We ran EAM (force field) on Cu$_{5}$Co$_{3}$PtNi (P4mm) and found that its lowest zone-centre optic mode frequency (negative when imaginary) is 49.41 cm⁻¹.
We ran PET-OMAD-S (machine-learned potential) on SrMoAsO$_{2}$ (P4/mmm) and found that its lowest zone-centre optic mode frequency (negative when imaginary) is -108.4 cm⁻¹.
We ran vdW-DF on carbon disulphide (P4$_{2}$/mnm) (+1.5% (001) biaxial strain) and found that its lowest zone-centre optic mode frequency (negative when imaginary) is 64.27 cm⁻¹.
We ran HSE06+D3 on ordered AlTe$_{0.5}$Se$_{0.5}$ (P6$_{3}$mc) and found that its lowest zone-centre optic mode frequency (negative when imaginary) is 13.54 cm⁻¹.
When SnSb$_{4}$Se$_{7}$ (P$\bar{3}$m1) is calculated with rev-vdW-DF2, the lowest zone-centre optic mode frequency (negative when imaginary) is 20.46 cm⁻¹.
When HgCdSeTe (P-4m2) is calculated with Stillinger-Weber (force field), the lowest zone-centre optic mode frequency (negative when imaginary) is 42.88 cm⁻¹.
When CoRuAs (F-43m) is calculated with PET-OMat-S (machine-learned potential), the lowest zone-centre optic mode frequency (negative when imaginary) is 181.3 cm⁻¹.
We ran MACE-MPA-0+D3(BJ) (machine-learned potential) on YInCu2Te4 (P2/m) and found that its lowest zone-centre optic mode frequency (negative when imaginary) is 10.81 cm⁻¹.
When LiTaRuSi (F$\bar{4}$3m) is calculated with r²SCAN, the lowest zone-centre optic mode frequency (negative when imaginary) is 207.6 cm⁻¹.
When C$_{24}$H$_{10}$F$_{24}$N$_{10}$Rh$_{2}$ (P$\bar{1}$) is calculated with rVV10, the lowest zone-centre optic mode frequency (negative when imaginary) is 23.72 cm⁻¹.
When CaV$_{7}$O$_{12}$ (Im$\bar{3}$) is calculated with SevenNet-0 (machine-learned potential), the lowest zone-centre optic mode frequency (negative when imaginary) is -176.0 cm⁻¹.
We ran PET-MAD-S 1.6 (machine-learned potential) on BaSrAu2S2Br2 (P4mm) and found that its lowest zone-centre optic mode frequency (negative when imaginary) is 28.15 cm⁻¹.
We ran HISS on V$_{7}$Ru (Im$\bar{3}$m) and found that its lowest zone-centre optic mode frequency (negative when imaginary) is 116.5 cm⁻¹.
When C$_{4}$F$_{6}$ (R$\bar{3}$m) (+1% (0001) biaxial strain) is calculated with rVV10, the lowest zone-centre optic mode frequency (negative when imaginary) is -44.23 cm⁻¹.
When MnCo$_{3}$Ga$_{2}$ (P$\bar{3}$m1) is calculated with MACE-MPA-0 (machine-learned potential), the lowest zone-centre optic mode frequency (negative when imaginary) is 92.20 cm⁻¹.
We ran GGA-PBEsol on Fe$_{3}$GaN (Cmcm) and found that its lowest zone-centre optic mode frequency (negative when imaginary) is 100.0 cm⁻¹.
We ran SevenNet-l3i5 (machine-learned potential) on Ir$_{8}$Ni (I4/mmm) and found that its lowest zone-centre optic mode frequency (negative when imaginary) is 86.87 cm⁻¹.
When LiScPb$_{2}$O$_{6}$ (P$\bar{3}$1m) is calculated with MACE-MPA-0 (machine-learned potential), the lowest zone-centre optic mode frequency (negative when imaginary) is 45.06 cm⁻¹.
We ran HSE on HfNi$_{3}$ (Pmmn) and found that its lowest zone-centre optic mode frequency (negative when imaginary) is 105.3 cm⁻¹.
We ran MACE-MPA-0 (machine-learned potential) on Ca$_{2}$LuPd$_{7}$P$_{3}$ (I$\bar{4}$m2) and found that its lowest zone-centre optic mode frequency (negative when imaginary) is 45.64 cm⁻¹.
When B1 yttrium mononitride (+1.6% (110) biaxial strain) is calculated with LDA, the lowest zone-centre optic mode frequency (negative when imaginary) is 120.3 cm⁻¹.
We ran PET-OMat-S (machine-learned potential) on Fe$_{8}$Sn (I4/mmm) and found that its lowest zone-centre optic mode frequency (negative when imaginary) is -37.08 cm⁻¹.
When Cs$_{2}$AuP (Cmcm) is calculated with SG4, the lowest zone-centre optic mode frequency (negative when imaginary) is 34.31 cm⁻¹.
When Cu$_{6}$AlSn (P$\bar{6}$m2) is calculated with SevenNet-l3i5 (machine-learned potential), the lowest zone-centre optic mode frequency (negative when imaginary) is 82.22 cm⁻¹.
When V3NbCo2 (P4/mmm) is calculated with GGA-PBEsol, the lowest zone-centre optic mode frequency (negative when imaginary) is 98.07 cm⁻¹.
When HfNi6As (P4/mmm) is calculated with MACE-MPA-0 (machine-learned potential), the lowest zone-centre optic mode frequency (negative when imaginary) is 101.1 cm⁻¹.
We ran MACE-MPA-0 (machine-learned potential) on Ti$_{3}$Pt$_{3}$Si$_{2}$Ge (P$\bar{6}$) and found that its lowest zone-centre optic mode frequency (negative when imaginary) is 60.47 cm⁻¹.
We ran rVV10 on HgSnSeTe (P4/mmm) and found that its lowest zone-centre optic mode frequency (negative when imaginary) is -48.53 cm⁻¹.
We ran GGA-PBEsol on Zr3Pd2PtIn3 (P-62m) and found that its lowest zone-centre optic mode frequency (negative when imaginary) is 79.96 cm⁻¹.
When MoCu$_{2}$Al (P4/mmm) is calculated with GGA-PBEsol, the lowest zone-centre optic mode frequency (negative when imaginary) is 152.5 cm⁻¹.
When VMnCoPd (Pmmm) is calculated with GGA-PBEsol (remark: doubtful), the lowest zone-centre optic mode frequency (negative when imaginary) is 143.1 cm⁻¹.
We ran vdW-DF3-opt2 on Pb$_{2}$Ti$_{2}$O$_{5}$ (P4/mmm) and found that its lowest zone-centre optic mode frequency (negative when imaginary) is -157.2 cm⁻¹.